Crystal; Space group; Case; Method; Substitution energy [eV]
AuIr3Y2Si4; C222; Ge_Si (site 2 of 3), 1-in-12 replacement; PET-MAD-S 1.6 (machine-learned potential); 0.62